Simulation summary

- a-HfO<sub>2</sub> (6.7 OH/nm²), reaction O-H* + Hf(NMe2)4 → O-Hf(NMe2)3* + HNMe2 (Hf(NMe2)4 = tetrakis(dimethylamido)hafnium) at a full inhibitor layer of octylphosphonic acid (bound by OctPO3H2 + OH* → PC8H17O3* + H* + H2O; 5.0 per nm²), less one molecule per cell,, lateral cell area 1.19 nm², under 10 Pa of gas: transition-state theory on r²SCAN+rVV10 (remark: not checked against measurements; from a constrained structure, not a true saddle; one patch of a glass that a learned potential made; the reference layer relaxed to a lower form; with estimated vibrations) log10 of the attempt frequency for reaction from the adsorbed state in s⁻¹ at 250 °C 9.9, decadic logarithm of the rate coefficient in s⁻¹ for reaction out of the adsorbed state at 250 °C -41.7